DFT results

Al₃GaSb₃Bi (Pmm2) was studied in PBEsol, where its electron effective mass m* equals 0.11 m0.

Within r²SCAN, the (010) surface of In2GaAs2Sb (Imm2) (12.9 Å film) is found to have an E_vac − E_CBM of 3.92 eV.

Within PBE, CoNiSi₄(112̄0) (R3̄m) (slab thickness = 3.8 Å) is found to have a vacuum work function of 4.61 eV.

A sheet of CaBiS2F (P4/nmm) (2 layers) was studied in LDA, where its ionisation energy equals 5.20 eV.

Within PBE+U, the (100) surface of rutile VO2 (P42/mnm) (6.9 Å film) (remark: doubtful) is found to have a mean density of states in a window of roughly ±0.2 eV centred on E_F of 0.563 states/eV per atom.

A neutral O-site vacancy (site 1 of 2) in YSi₂TaO₈ (I4̄) (calculated in a cell of 24 atoms) was studied in PBE0@PBE, where its computed E_LUMO − E_HOMO equals 3.147 eV.

Neutral antisite Cu on the W sublattice in WMoCuAl₅ (P4/mmm) (supercell size: 32 atoms, reference: pure elements) was studied in PBE (remark: doubtful: it includes the strain energy of another functional's geometry), where its ΔE_f equals 0.64 eV.

A sheet of Bi2PCl2I (Pmn21) (1 layer) was studied in LDA, where its cleavage energy equals 0.26 J/m².

HgZn3TeSe3 (Cm) was studied in PBEsol, where its ΔH_f equals -0.46 eV per atom.

The (110) surface of chalcopyrite AgGaS2 (I-42d) (6.0 Å film) was studied in PBE0@PBE, where its E_vac − E_CBM equals 3.38 eV.

GeSi₂N₄(010) (P2₁/m) (slab thickness = 4.4 Å) was studied in PBEsol, where its ionisation energy equals 5.95 eV.

A sheet of rhombohedral bismuth(III) selenide (R3̄m) (2L) was studied in PBE+D3, where its ionisation energy equals 5.63 eV.